First-principles data

Task: estimate the HSE06 hybrid DFT result for CO2 (Fm-3m, #225).
Answer: density of states within about 0.2 eV of the Fermi energy 0.422 states/eV per atom and mean Fermi velocity ⟨vF⟩ 4.707 10⁵ m/s

Task: estimate the r2SCAN meta-GGA result for PbSi4 (lead silicide) (Imm2, #44).
Answer: θD from elastic constants 382.1 K

Q: What does SOGGA give for LaIn2BiSe4 (P2/m)?
A: The theoretical E_gap is 0.00 eV.

Q: What does optB86b-vdW give for C24H15F6O8SbS8 (P-1, #2)?
A: The theoretical minimum vertical band gap is 0.169 eV.

Q: What does DFT (PBEsol) give for LiIrGe2O6 (R3, #146)?
A: The ΔEf is -1.43 eV atom⁻¹.

Task: estimate the MS-PBEl result for intermetallic Zr3V3Ir2 (Pmm2, #25) (remark: doubtful: it includes the strain energy of another functional's geometry).
Answer: ΔEf -0.33 eV atom⁻¹

Q: What does PET-MAD-S 1.6 (machine-learned potential) give for Zr3O (zirconium oxide) (P6322, #182) ((11-20) plane strained biaxially by -1.5%)?
A: The elastic strain energy is 6.169 meV per atom and the mean biaxial stress (tension positive) is -3.515 GPa.

Task: estimate the r2SCAN meta-GGA result for AlInTa2O8 (Cm).
Answer: mean atomic volume 13.1 Å³ per atom

Task: estimate the DFT-LDA result for MoWGe4 (molybdenum tungsten germanide) (F222, #22) (remark: doubtful: it includes the strain energy of another functional's geometry).
Answer: ΔEf -0.02 eV atom⁻¹

Q: What does r2SCAN meta-GGA give for intermetallic Pd2AgSn (Pmmm, #47)?
A: The density is 10.82 g/cm^3, the mean nearest-neighbour (NN) spacing is 2.830 angstrom, the cell length a is 3.996 angstrom, the b-axis lattice constant is 8.044 angstrom, the unit-cell parameter c is 8.395 angstrom and the average of the 12 shortest interatomic distances from the Ag site is 2.895 angstrom.

Task: estimate the DFT (PBEsol) result for HfRuGe (hafnium ruthenium germanide) (Pnma, #62).
Answer: mean atomic volume 16.1 Å³ per atom

Q: What does PBEsol+DMFT give for intermetallic Ru7Cu (Fm-3m, #225)?
A: The largest screened d-shell local moment in the paramagnetic phase is 0.271 μB, the largest instantaneous d-shell magnetic moment is 1.610 μB and the mass enhancement m*/m is 1.338.